LAK on r2SCAN geometries gives InAlP$_2$:Sn (P-4m2, [Sn] = 6.8×10²⁰ cm⁻³, 6.25% of Al sites) (periodically doped ordered alloy, neutral impurities, r2SCAN cell parameters from before doping, excluding SOC) (remark: not checked against measurements) an energy of the electron valley a fraction 0.21 from Γ toward Z, referenced to the CBM, undoped host of 0.137 eV, a shift on doping of the conduction valley located 0.21 of the way from Γ to Z relative to the conduction band minimum of -0.040 eV, an E$_c$(R) − E$_{CBM}$ in the undoped host of 0.323 eV and a doped-minus-undoped energy of the conduction valley at R relative to the conduction band edge of 0.019 eV.